Bi<sub>3</sub>AlO<sub>6</sub> (space group R3) (+1.5% biaxial strain in the (0001) plane) was studied in PBE, where its lattice strain perpendicular to the (0001) planes equals -1.696 %.

BN (boron nitride) (space group P-6m2) (+1.5% biaxial strain in the (0001) plane) was studied in r2SCAN+rVV10, where its lattice strain perpendicular to the (0001) planes equals 0.087 %.

rhombohedral BaTiO3 (space group R3m) (+2% biaxial strain in the (0001) plane) was studied in PBEsol, where its lattice strain perpendicular to the (0001) planes equals -0.596 %.

ordered Ga<sub>0.5</sub>Al<sub>0.5</sub>Sb<sub>0.75</sub>P<sub>0.25</sub> (space group P3m1) (-1.5% biaxial strain in the (0001) plane) was studied in PBEsol, where its lattice strain perpendicular to the (0001) planes equals 0.724 %.

Within PBE, rhombohedral elemental antimony (+2% biaxial strain in the (0001) plane) is found to have a lattice strain perpendicular to the (0001) planes of -2.116 %.

SnGeTe2 (space group R-3m) (+0.8% biaxial strain in the (0001) plane) was studied in r2SCAN, where its lattice strain perpendicular to the (0001) planes equals -0.641 %.

Within PBEsol, NaSn2As2 (space group R-3m) (+0.5% biaxial strain in the (0001) plane) is found to have a lattice strain perpendicular to the (0001) planes of -0.369 %.

CrWN<sub>2</sub> (space group P-6m2) (-1% biaxial strain in the (0001) plane) was studied in PBEsol (remark: doubtful), where its lattice strain perpendicular to the (0001) planes equals 0.431 %.

Within PBE+D3(BJ), tetradymite-type Sb<sub>2</sub>SeTe<sub>2</sub> (+0.8% biaxial strain in the (0001) plane) is found to have a lattice strain perpendicular to the (0001) planes of -0.784 %.

Within PBEsol, MgGeN<sub>2</sub> (magnesium germanium nitride) (space group R3m) (-0.75% biaxial strain in the (0001) plane) is found to have a lattice strain perpendicular to the (0001) planes of 0.297 %.

ordered Mg<sub>0.2</sub>Zn<sub>0.8</sub>O (space group R-3m) (-1.5% biaxial strain in the (0001) plane) was studied in r2SCAN, where its lattice strain perpendicular to the (0001) planes equals 1.110 %.

MnZnO<sub>2</sub> (space group P3m1) (-3% biaxial strain in the (0001) plane) was studied in PBEsol, where its lattice strain perpendicular to the (0001) planes equals 3.259 %.